crystal  space group  method  minimum optical phonon frequency ω_min at the Γ point (imaginary modes negative) [cm-1]
InAlPBi  P3m1  MACE-MPA-0 (machine-learned potential)  48.61